Calculated properties

Measurements on HfS2 (P-3m1) find a band gap of 1.96 eV.
Q: What does HSEsol give for rhombohedral hafnium disulphide (R-3m)?
A: The computed energy band gap is 1.75 eV.

Task: estimate the HSEsol result for the (10-10) trigonal As2 Li3 Y1 surface (P-3m1) (10.9 Å thick).
Answer: computed energy band gap 0.69 eV